Task: estimate the HSE06 result for orthorhombic AgBaErSe3 (Cmcm, no. 63).
Answer: electronic contribution to the dielectric constant 6.38, n 2.52, birefringence 0.126, sub-bandgap reflectance 0.187 and electronic polarisability 24.1 Å³ per formula unit

Task: estimate the r2SCAN and r2SCAN+rVV10 result for monoclinic Ba2(H2PO3)2(C2O4) (C2/c, no. 15).
Answer: electronic contribution to the dielectric constant 2.71, ε_0 − ε_∞ 3.52, n 1.65, birefringence 0.101, sub-bandgap reflectance 0.060 and electronic polarisability 21.2 Å³ per formula unit

Q: What does HSE06 give for rhombohedral O8V3Zn2 (R-3m, no. 166)?
A: The electronic contribution to the dielectric constant is 5.31, the n is 2.31, the birefringence is 0.523, the sub-bandgap reflectance is 0.156 and the electronic polarisability is 19.9 Å³ per formula unit.

Q: What does r2SCAN give for rhombohedral Li8Nb7O24Ta (R3, no. 146)?
A: The electronic contribution to the dielectric constant is 4.88, the ε_0 − ε_∞ is 30.2, the n is 2.21, the birefringence is 0.047, the sub-bandgap reflectance is 0.142 and the electronic polarisability is 56.9 Å³ per formula unit.

Q: What does HSE06 give for cubic sodium chlorate (NaClO3) (P2_13, no. 198)?
A: The electronic contribution to the dielectric constant is 2.27, the n is 1.51, the birefringence is 0.000, the sub-bandgap reflectance is 0.041 and the electronic polarisability is 4.96 Å³ per formula unit.
In the lab, it shows an electronic permittivity of 2.26 (square of refractive index, labelled sodium D line) and a refractive index of 1.512 (at 694.3 nm).

Task: estimate the HSE06 result for Cs3AuO (P63/mmc).
Answer: electronic contribution to the dielectric constant 4.05, n 2.01, birefringence 0.046, sub-bandgap reflectance 0.113 and electronic polarisability 21.4 Å³ per formula unit

Q: What does HSE06 give for hexagonal B9Ba3O18Y (P6_3/m, no. 176)?
A: The electronic contribution to the dielectric constant is 2.75, the n is 1.66, the birefringence is 0.113, the sub-bandgap reflectance is 0.061 and the electronic polarisability is 33.4 Å³ per formula unit.

Task: estimate the HSE06 result for monoclinic P2S7 (P2_1/c, no. 14).
Answer: electronic contribution to the dielectric constant 4.64, n 2.15, birefringence 0.326, sub-bandgap reflectance 0.134 and electronic polarisability 28.9 Å³ per formula unit

Task: estimate the HSE06 result for triclinic LaNbO6Te (P-1, no. 2).
Answer: electronic contribution to the dielectric constant 4.20, n 2.05, birefringence 0.128, sub-bandgap reflectance 0.118 and electronic polarisability 16.1 Å³ per formula unit

Task: estimate the HSE06 result for tetragonal AgAlGeO4 (I-4, no. 82).
Answer: electronic contribution to the dielectric constant 2.89, n 1.70, birefringence 0.002, sub-bandgap reflectance 0.067 and electronic polarisability 9.22 Å³ per formula unit

Task: estimate the HSE06 result for manganese(II) aluminate spinel.
Answer: electronic contribution to the dielectric constant 3.25, n 1.80, birefringence 0.000, sub-bandgap reflectance 0.082 and electronic polarisability 7.07 Å³ per formula unit
Experimentally, it has a refractive index of 1.8 (spinel, at 589 nm).

Q: What does HSE06 give for hexagonal lutetium scandium oxide (LuScO3) (P6_3/mmc, no. 194)?
A: The electronic contribution to the dielectric constant is 3.74, the n is 1.93, the birefringence is 0.004, the sub-bandgap reflectance is 0.101 and the electronic polarisability is 7.46 Å³ per formula unit.

Q: What does r2SCAN give for orthorhombic GeMgN4Sr3 (Pnna, no. 52)?
A: The electronic contribution to the dielectric constant is 5.29, the ε_0 − ε_∞ is 10.7, the n is 2.30, the birefringence is 0.039, the sub-bandgap reflectance is 0.155 and the electronic polarisability is 20.7 Å³ per formula unit.

Q: What does HSE06 give for monoclinic CaLa2O6Ti (P2_1/c, no. 14)?
A: The electronic contribution to the dielectric constant is 4.36, the n is 2.09, the birefringence is 0.046, the sub-bandgap reflectance is 0.124 and the electronic polarisability is 17.1 Å³ per formula unit.

Task: estimate the HSE06 result for AgCu2GeF8 (P-1).
Answer: electronic contribution to the dielectric constant 3.79, n 1.95, birefringence 0.937, sub-bandgap reflectance 0.103 and electronic polarisability 17.8 Å³ per formula unit

Task: estimate the HSE06 result for monoclinic Al4O15Sc2Sr6 (C2, no. 5).
Answer: electronic contribution to the dielectric constant 3.24, n 1.80, birefringence 0.012, sub-bandgap reflectance 0.082 and electronic polarisability 37.4 Å³ per formula unit

Q: What does HSE06 give for hexagonal BF10PSr (P-62m, no. 189)?
A: The electronic contribution to the dielectric constant is 1.84, the n is 1.36, the birefringence is 0.003, the sub-bandgap reflectance is 0.023 and the electronic polarisability is 8.90 Å³ per formula unit.

Q: What does r2SCAN+U and HSE06 give for monoclinic CaFeLaMoO6 (Pc, no. 7)?
A: The electronic contribution to the dielectric constant is 6.64, the ε_0 − ε_∞ is 24.1, the n is 2.58, the birefringence is 0.163, the sub-bandgap reflectance is 0.194 and the electronic polarisability is 19.0 Å³ per formula unit.

Task: estimate the r2SCAN+U and HSE06 result for trigonal CsFeMo2O8 (P-3m1, no. 164) (remark: has imaginary modes).
Answer: electronic contribution to the dielectric constant 3.15, n 1.78, birefringence 0.105, sub-bandgap reflectance 0.078, electronic polarisability 22.7 Å³ per formula unit and highest LO frequency of the IR-active modes 971 cm-1

Q: What does HSE06 give for delta-gallium monoselenide?
A: The electronic contribution to the dielectric constant is 6.63, the n is 2.57, the birefringence is 0.341, the sub-bandgap reflectance is 0.194 and the electronic polarisability is 7.65 Å³ per formula unit.
Measurements on GaSe (phase not stated) find an electronic permittivity of 7 (single crystal, optical dielectric constant), a refractive index of 2.6 (mid-infrared) and a size of the birefringence of 0.35 (single crystal, approximate).

Q: What does r2SCAN give for monoclinic ClCsO3U (P2_1/m, no. 11)?
A: The electronic contribution to the dielectric constant is 3.30, the ε_0 − ε_∞ is 6.25, the n is 1.82, the birefringence is 0.299, the sub-bandgap reflectance is 0.084 and the electronic polarisability is 14.4 Å³ per formula unit.

Task: estimate the r2SCAN result for rhombohedral Al3Cs2F12K (R-3m, no. 166).
Answer: electronic contribution to the dielectric constant 2.04, ε_0 − ε_∞ 4.84, n 1.43, birefringence 0.000, sub-bandgap reflectance 0.031 and electronic polarisability 16.6 Å³ per formula unit

Task: estimate the r2SCAN and r2SCAN+rVV10 result for ZnInGaTe3S (P1).
Answer: electronic contribution to the dielectric constant 8.03, ε_0 − ε_∞ 3.11, n 2.83, birefringence 0.117, sub-bandgap reflectance 0.229 and electronic polarisability 34.6 Å³ per formula unit

Q: What does HSE06 give for ZnV3O7 (P-1)?
A: The electronic contribution to the dielectric constant is 4.97, the n is 2.23, the birefringence is 0.647, the sub-bandgap reflectance is 0.145 and the electronic polarisability is 16.9 Å³ per formula unit.